First-principles data

crystal & system & method & remark & ΔrG at 25 °C and gas partial pressures of 1 bar each [eV] & ΔrG at 400 °C and gas partial pressures of 1 bar each [eV] & ΔrG at 900 °C and gas partial pressures of 1 bar each [eV] \\
\hline
a-Ta3N5 & reaction Ta-N + CH3OH → Ta-OCH3 + H-N of one molecule with one Ta-N bond, single representative site, r(Ta–N) = 2.09 Å, 5 N on the attacked Ta, 4 Ta on the leaving N, angles to the bond 97°/99°/148° & r2SCAN+rVV10 & this method missed its lab check on reaction energies; a learned potential made the glass; other bonds change too; the search is unsure in glasses with a metal; the molecule splits at another bond first; the attacked bond doesn't fully break & 3.18 & 3.98 & 5.02 \\
amorphous silicon oxycarbide with 9% C and no H (modelled as Si42C10O64) & reaction Si-O + CH3OH → Si-OCH3 + H-O of one molecule with one Si-O bond, at one 1.63 Å bond picked as typical, with the attacked Si bonded to 4 O, and the leaving O to 2 Si at an angle of 134° to the bond & r2SCAN+rVV10 & this method missed its lab check on reaction energies; the glass is a bond-switching model & 1.41 & 2.13 & 3.03 \\
a-GeS2 & reaction Ge-S + H2S → Ge-SH + H-S of one molecule with one Ge-S bond, one site picked for a low-lying product, d(Ge–S) = 2.42 Å, ∠Ge–S–Ge = 89°, attacked Ge bound to 2 S, leaving S to 2 Ge & r2SCAN+rVV10 & this method missed its lab check on reaction energies; a learned potential made the glass; other bonds change too; the search may have missed a lower form & 0.33 & 0.89 & 1.59 \\
amorphous SiO2 of ordinary density, built by bond switching & reaction Si-O + H2 → Si-H + H-O of one molecule with one Si-O bond, at one 1.62 Å bond picked for a low transition state, with the attacked Si bonded to 4 O, and the leaving O to 2 Si at an angle of 122° to the bond & r2SCAN+rVV10 & this method missed its lab check on reaction energies; the glass is a bond-switching model; the attacked bond doesn't fully break & 1.58 & 2.08 & 2.74 \\
a-HfSiO4 & reaction Si-O + H2S → Si-SH + H-O of one molecule with one Si-O bond, one representative site: d(Si–O) = 1.65 Å, attacked Si neighbors 4 O, leaving O neighbors 1 Si + 2 Hf, ∠Si–O–X = 95°, 127° from this bond & r2SCAN+rVV10 & this method missed its lab check on reaction energies; a learned potential made the glass; other bonds change too; the search is unsure in glasses with a metal; the molecule splits at another bond first & 2.40 & 3.06 & 3.90 \\
a-C:H with 36 at.% H (modeled as C96H54) & reaction C-C + HBr → C-Br + H-C of one molecule with one C-C bond, at one 1.58 Å bond picked for a low transition state, with the attacked C bonded to 1 H and 2 C, and the leaving C to 4 C at angles of 91°, 113° and 133° to the bond & r2SCAN+rVV10 & this method missed its lab check on reaction energies; the glass is a bond-switching model; the search may have missed a lower form & -0.39 & 0.24 & 1.06 \\
a-Al3O3N & reaction Al-N + HCl → Al-Cl + H-N of one molecule with one Al-N bond, scission of one typical 1.89 Å bond, first shell of attacked Al: 2 O + 2 N, of departing N: 4 Al, Al–N–Al angles involving this bond 95°, 105° and 127° & r2SCAN+rVV10 & this method missed its lab check on reaction energies; a learned potential made the glass; other bonds change too; the search is unsure in glasses with a metal; the molecule falls apart with no barrier & 2.52 & 3.16 & 3.98 \\
a-SnO2 & reaction Sn-O + NH3 → Sn-NH2 + H-O of one molecule with one Sn-O bond, single representative site, r(Sn–O) = 2.12 Å, 6 O on the attacked Sn, 4 Sn on the leaving O, angles to the bond 95°/100°/117° & r2SCAN+rVV10 & this method missed its lab check on reaction energies; a learned potential made the glass; other bonds change too; the search is unsure in glasses with a metal & 2.69 & 3.35 & 4.21 \\